cyclic adsorbate cyclo[CH2CH2CH2CH2CH2CH2] on a Co(0001) slab by rev-vdW-DF2 => ΔE_ZPE,ads -0.06 eV, Bader net charge Q_ads -0.02 e, adsorption-induced work function shift Δφ for a surface area of 0.85 nm² per adsorbate -0.78 eV, highest harmonic wavenumber of the adsorbate 2960 cm⁻¹
ligand redistribution SiBr4(g) + Si2H6(g) → SiHBr3(g) + SiH3SiH2Br(g) by transition-state theory with Eckart tunneling on ωB97M-V//ωB97X-D3(BJ) (remark: not checked against measurements) => log10(k∞/k_coll) at 100 °C -29.3, log10(k∞/k_coll) at 200 °C -24.2, log10(k∞/k_coll) at 300 °C -20.8, log10(k∞/k_coll) at 400 °C -18.4
w-AlN:Sc with Sc at 8.33% of cation sites, stress-free, one quasi-random Al44Sc4N48 cell by r2SCAN+rVV10 (remark: this method missed its lab check) => basal-plane high-frequency permittivity ε∞,11, 3 ∥ c 4.39, ion-clamped dielectric constant parallel to c 4.60
adsorbate-free W(110), O atom (bonded to H and C, and to W of the surface; donating an H bond to O) of intact adsorbed hexafluoroacetylacetone (enol), coverage 0.88 per nm² by r2SCAN ΔSCF on r2SCAN+rVV10 geometries (remark: not checked against measurements) => core-level O 1s binding-energy shift (relative to O bonded to H and C in gaseous Hhfac, after adding the adsorbate-free surface's work function) -2.71 eV, initial-state part of the O 1s shift (relative to O bonded to H and C in gaseous Hhfac, after adding the adsorbate-free surface's work function) 0.14 eV, final-state (screening) part of the O 1s shift (relative to O bonded to H and C in gaseous Hhfac, after adding the adsorbate-free surface's work function) -2.85 eV
the gas-phase reaction Si(allyl)Cl3 → SiCl3 + allyl by PBE0-D3(BJ) => d_min(Si-C) to the leaving ligand in the reactant 1.859 Å, longest Si-C contact to the leaving ligand before dissociation, in the reactant 3.718 Å, total Wiberg-Mayer bond order to the leaving ligand 0.87, relaxed force constant of the cleaved bond, before cleavage 285 N/m, q_Bader(LG), reactant (LG = leaving group) -0.63 e, ΔE_elec for dissociation into unrelaxed fragments 379 kJ mol⁻¹
free pair of neutral carbon and phosphorus atoms, lowest electronic state found, classical scattering by the repulsive part of the potential, P striking C at rest, by laboratory energy by scalar-relativistic r2SCAN (remark: not checked against measurements) => elastic stopping cross section at 358 eV 276 eV Å², elastic stopping cross section at 1074 eV 411 eV Å², elastic stopping cross section at 3579 eV 564 eV Å², elastic stopping cross section at 10736 eV 625 eV Å²
Au self-diffusion along the Σ7 (321)[-111] symmetric tilt grain boundary in fcc Au by r2SCAN (remark: this method missed its lab check; may depend on the cell's width) => minimum activation energy over directions, referenced to bulk diffusion -0.41 eV
Sc-doped polar orthorhombic Hf0.25Zr0.75O2 (Pca2₁) with Sc on 6.25% of cation sites and charge-compensating vacancies on 1.56% of O sites, stress-free, one quasi-random Zr23Hf7Sc2O63 cell, single domain, axis 1 the long one and 3 along the polarization as counted from fluorite by PBEsol (remark: not checked against measurements) => stiffness matrix element C11 358 GPa, stiffness matrix element C22 371 GPa, stiffness matrix element C33 370 GPa, stiffness matrix element C23 127 GPa, stiffness matrix element C13 113 GPa, stiffness matrix element C12 145 GPa
a shorted capacitor of tetragonal (P4mm) PbTiO3 (001) between Ir-ended IrAl(001) electrodes, 16 cation planes thick, ending in TiO2 below and PbO above, CsCl-type IrAl strained to fit the film, abrupt single-domain model, polarized toward the top interface, planes counted from the interface that the polarization points away from by r2SCAN+rVV10 (remark: not checked against measurements; the electrode is strained by up to 8.3%) => mean cation Bader charge q_Bader in cation plane 7 2.28 e, mean cation Bader charge q_Bader in cation plane 8 1.43 e, mean cation Bader charge q_Bader in cation plane 9 2.28 e, mean cation Bader charge q_Bader in cation plane 10 1.43 e, mean cation Bader charge q_Bader in cation plane 11 2.29 e, mean cation Bader charge q_Bader in cation plane 12 1.43 e
HfZrO4 (Pc), Al on Zr's site next to Si on Hf's site, polar orthorhombic phase, Hf and Zr in alternate (001) planes, charge -1, atom: Al with 6 O at 1.90 to 2.10 Å, part of the defect by HSE06 ΔSCF on r2SCAN geometries (remark: such values missed their lab check, which had only other elements) => Al 2p core-level binding energy shift relative to substitutional Al on the Hf site in charge state -1 -0.18 eV
amorphous In-Zn-O with In:Zn = 1:1, O atom (bonded to 2 In and 2 Zn; 3.15 Å from the defect) at an O vacancy holding two H (charge +2; as one H on metal and a hydroxyl; the missing O was bonded to 4 In; nearest metals In at 2.0 Å, In at 2.1 Å, In at 2.4 Å, In at 2.6 Å and In at 3.5 Å) by LAK on r2SCAN geometries (remark: such values missed their lab check; a learned potential made the glass; the sign means little, as η is near 1) => ¹⁷O quadrupolar coupling constant C_Q 1.42 MHz
α-AlF3 (R-3c), C on F's site by r2SCAN with HSE06 band edges => zero-phonon line energy E_ZPL for capture of an electron by the defect with charge +1 5.79 eV, lattice reorganization energy λ (e⁻ capture, initial q = +1) 2.64 eV, average phonon energy ⟨ħω⟩ for electron trapping at a defect of charge +1 70 meV, lower bound on the HR factor for electron capture at charge +1 37.9, classical ΔEb for nonradiative electron capture at charge +1 0.94 eV, photoluminescence linewidth at room temperature for recombination of a conduction-band electron with the defect in charge state +1 1.08 eV
Ti(OiPr)4 adsorbed on Mo(110), with half a layer of O in threefold hollows (2×1), coverage 0.55 per nm², intact by r2SCAN+rVV10 (remark: not checked against measurements; at best metastable, as a reacted form is lower in r2SCAN+rVV10) => ΔE_ads (negative means binding) -2.62 eV
zinc telluride (#216), 30° Shockley partial, Burgers vector 1/6⟨112⟩, line along ⟨110⟩, glide plane (111), core structure: glide set, unreconstructed, dipole array with cores 20 Å apart by dielectric-dependent r2SCAN hybrid on r2SCAN geometries (remark: the same calculation in HSE06 missed its lab check) => energy of the highest occupied state above the bulk valence band maximum, taken over both cores, for a bulk band gap of 2.5 eV 0.63 eV, lowest unoccupied state above the bulk valence band maximum, over both dislocation cores, for a bulk band gap of 2.5 eV 2.25 eV
gaseous RhF2(OH)⁺, doublet, cation of: difluoro(hydroxo)rhodium by ωB97X-D3(BJ) (remark: a ground state's spin is unsure) => Rh partial atomic charge (Hirshfeld) 1.11 e, Hirshfeld charge on each F atom -0.12 e, Hirshfeld charge of the hydroxo ligand 0.13 e, Hirshfeld spin population on the Rh atom 0.91, integrated spin density on each F atom (Hirshfeld partitioning) 0.03, Hirshfeld spin population of the OH ligand 0.03
tmeda adsorbed on Al/Ni-terminated NiAl(110), tmeda: tetramethylethylenediamine by r2SCAN+rVV10//rev-vdW-DF2 (remark: the same calculation in rev-vdW-DF2 missed its lab check) => binding energy to the surface (negative if bound) -1.57 eV, formation energy referenced to gas-phase CH4, NH3 and H2 4.92 eV